## amorphous InGaZnO<sub>4</sub> with a low mass density of 5.24 g cm⁻³, In atom (with a share of the trapped electrons; neighbours O at 2.12, 2.16 and 2.28 Å; nearest metal Zn at 2.60 Å; 1.79 Å from the defect) at an O vacancy (charge 0; the missing O was bonded to 1 In and 2 Zn; nearest metals Zn at 1.6 Å, In at 1.8 Å, Zn at 2.1 Å, Zn at 3.8 Å and In at 4.0 Å)
HSE06 on r2SCAN geometries results
remark: such values missed their lab check, which had only other elements; a learned potential made the glass
C_Q (e²qQ/h) of ¹¹⁵In: -324 MHz
η<sub>Q</sub>: 0.44